[PW6B95-D3(BJ)//ωB97X-D3(BJ)] the gas-phase ligand exchange AlHCl2 + SiH4 → AlH2Cl + SiH3Cl (remark: not checked against measurements; the saddle lies below the separated products): activation enthalpy at 298 K relative to the separated reactants on the singlet surface = 67.5 kJ mol⁻¹
[ωB97M-V//ωB97X-D3(BJ)] gas-phase formation of Cu(SiHCl₂) and HI from CuI and SiH₂Cl₂ by silylation (remark: not checked against measurements; the saddle lies below the separated products): activation enthalpy at 298 K relative to the separated reactants on the singlet surface = 90.9 kJ mol⁻¹
[PW6B95-D3(BJ)//ωB97X-D3(BJ)] gas-phase oxidative addition Rh(C₂H₄)₂(acac) + HI -> RhH(C₂H₄)₂(acac)I (acac = acetylacetonate), acac: acetylacetonate (remark: the same calculation in ωB97M-V missed its lab check on activation energies; part of the path wasn't followed, so the barrier may be higher): activation enthalpy at 298 K relative to the separated reactants on the singlet surface = 7.7 kJ mol⁻¹
[PBE0-D3(BJ)//ωB97X-D3(BJ)] W(OH)₂Cl₃ + H₂O → W(OH)₃Cl₂ + HCl (gas-phase protonolysis) (remark: the same calculation in ωB97M-V missed its lab check on activation energies; the saddle lies below the separated products; strong spin-orbit coupling is left out): enthalpy of the doublet transition state relative to the separated reactants at 298 K = 2.8 kJ mol⁻¹